HSE06 (partly with r2SCAN force constants) + T-matrix and Boltzmann transport run on 3C-SiC (space group F-43m, No. 216), Mn interstitial, q = +1, n_def = 1 × 10²⁰ cm⁻³, no scattering by free carriers (remark: the same calculation in r2SCAN missed its lab check on dopants that give free carriers; the defect's scattering is probably a little low; may not be converged in the phonon mesh) finished: lattice thermal conductivity at 300 K (free paths limited by boundaries to 20 nm) = 30.4 W/(m K), lattice thermal conductivity at 300 K (free paths limited by boundaries to 100 nm) = 69.9 W/(m K), lattice thermal conductivity at 300 K (free paths limited by boundaries to 1000 nm) = 133 W/(m K)
HSE06 (partly with r2SCAN force constants) + T-matrix and Boltzmann transport run on C (space group Fd-3m, No. 227), Mo at a substitutional site, q = +2, Mo relaxed off-site, no electron–phonon scattering, defect density 1e20 cm⁻³ (remark: the same calculation in r2SCAN missed its lab check on dopants that give free carriers; from a small supercell, whose images affect the defect strongly) finished: lattice thermal conductivity at 300 K (with only the defect's mass change) = 600 W/(m K), lattice thermal conductivity at 300 K (with only the defect's force-constant change) = 812 W/(m K)
HSE06 (partly with r2SCAN force constants) + T-matrix and Boltzmann transport run on beta-Si3N4 (space group P63/m), Pb on Si's site, neutral, averaged over directions (remark: the same calculation in r2SCAN missed its lab check; rough, as it's largely extrapolated to long waves; this method makes the pure crystal's conductivity far too high) finished: lattice thermal conductivity at 300 K (1e21 defects/cm³) = 14.8 W/(m K)
r2SCAN + T-matrix and Boltzmann transport run on 2H-AlN, P interstitial, charge state +5, free-carrier scattering neglected, directionally averaged (remark: this method missed its lab check on dopants that give free carriers; the defect's scattering is probably a little low; its structure depends on the supercell's size) finished: lattice thermal conductivity at 300 K (1e17 defects/cm³) = 343 W/(m K), lattice thermal conductivity at 300 K (1e18 defects/cm³) = 333 W/(m K), lattice thermal conductivity at 300 K (1e19 defects/cm³) = 265 W/(m K), lattice thermal conductivity at 300 K (1e20 defects/cm³) = 132 W/(m K), lattice thermal conductivity at 300 K (1e21 defects/cm³) = 49.6 W/(m K)
HSE06 (partly with r2SCAN force constants) + T-matrix and Boltzmann transport run on Si-I, Ba at a substitutional site, q = +1, S = 1/2, Ba relaxed off-site, no electron-phonon scattering, defect density 1e20 cm⁻³ (remark: the same calculation in r2SCAN missed its lab check on dopants that give free carriers; leaves out scattering by the defect's spin or reorientation; from a small supercell, whose images affect the defect strongly; rough, as an atom is too loosely held to be harmonic) finished: lattice thermal conductivity at 300 K (free paths limited by boundaries to 20 nm) = 11.2 W/(m K), lattice thermal conductivity at 300 K (free paths limited by boundaries to 100 nm) = 18.2 W/(m K), lattice thermal conductivity at 300 K (free paths limited by boundaries to 1000 nm) = 23.7 W/(m K)
PBEsol (partly with r2SCAN force constants) + T-matrix and Boltzmann transport run on bixbyite In2O3 (space group Ia-3), La on In's site, C2-symmetric In site, charge +2, no free-carrier scattering, 1e20 defects/cm³ (remark: the same calculation in r2SCAN missed its lab check on dopants that give free carriers; rough, as an atom is too loosely held to be harmonic) finished: lattice thermal conductivity at 300 K (with only the defect's mass change) = 12.7 W/(m K)
PBEsol (partly with r2SCAN force constants) + T-matrix and Boltzmann transport run on alpha-Ga2O3, substitutional Mg impurity at the Ga site, charge state +1, free-carrier scattering neglected, defect concentration 1 × 10²⁰ cm⁻³, directionally averaged (remark: the same calculation in r2SCAN missed its lab check on dopants that give free carriers; the defect's scattering is probably a little low) finished: lattice thermal conductivity at 300 K (with only the defect's force-constant change) = 13.0 W/(m K)
HSE06 (partly with r2SCAN force constants) + T-matrix and Boltzmann transport run on ZnInGaO4 (space group R3m, No. 160), substitutional Ag impurity at the Zn site, ordered structure, charge state +1, phonon-carrier scattering neglected, defect concentration 1×10²⁰ cm⁻³, directionally averaged (remark: the same calculation in r2SCAN missed its lab check on dopants that give free carriers; the defect's scattering is probably a little low; the real, disordered material conducts heat much less well) finished: lattice thermal conductivity at 300 K (with only the defect's force-constant change) = 19.2 W/(m K)